Task: estimate the rev-vdW-DF2 result for dissociation of adsorbed RuCl₄ into RuCl₃* and Cl* on the Ru/Si-terminated (110) surface of CsCl-type RuSi at an extra Si precoverage of 14.4 nm⁻² (surface cell area 0.97 nm²) (remark: this method missed its lab check on clean surfaces' barriers; no saddle was found on the path; further bonds break past the saddle; it binds differently on the clean surface).
Answer: highest energy along the proposed pathway minus the clean-surface value, both relative to the gas phase 2.92 eV

Q: What does r2SCAN+rVV10//rev-vdW-DF2 give for the reaction BH3* → BH2* + H* on Ir(111) precovered with 1.9 hfac per nm² (1.61 nm² cell, hfac: hexafluoroacetylacetonate) (remark: the same calculation in rev-vdW-DF2 missed its lab check on clean surfaces' barriers; no saddle was found on the path; the clean surface's cell may differ in width; the clean surface's value is doubtful)?
A: The highest energy along the proposed pathway minus the clean-surface value, both relative to the gas phase is 0.26 eV.

Q: What does rev-vdW-DF2 give for the surface reaction MoF$_{6}$(a) → MoF$_{5}$(a) + F(a) on the Si termination of tetragonal MoSi$_{2}$(112) in the presence of 14.5 preadsorbed F atoms per nm² (1.24 nm² surface supercell) (remark: this method missed its lab check on clean surfaces' barriers; the layer has a lower arrangement that the search missed; the surface itself rearranges; counts from the reactant's rearranged layer; the top may be too high, as its layer is in a higher form than the reactant's; may include a further rebuilding of the surface; no saddle was found on the path; it binds differently on the clean surface; the clean surface's value is doubtful)?
A: The highest energy along the proposed pathway minus the clean-surface value, both relative to the gas phase is 1.81 eV.